Calculated properties

With r2SCAN meta-GGA, we obtain for WMoO6 [P4/mmm] a computed minimum direct energy gap of 0.512 eV.
With PET-MAD-S 1.6+D3(BJ) (machine-learned potential), we obtain for ordered W0.5Mo0.5Se2 [P-6m2, hexagonal] ((0001) biaxial strain, ε = -1%) an atomic volume of 20 Å3/atom.
With LAK, we obtain for HfZr2N3 [P-3m1] an atomic volume of 12 Å3/atom.
Calculations on a freestanding sheet of MgGeI4 (cell parameters taken from CdGeI4) with DFT (PBEsol) yield a lowest optical-branch frequency at the BZ center (negative for an imaginary mode) of 49.03 cm-1.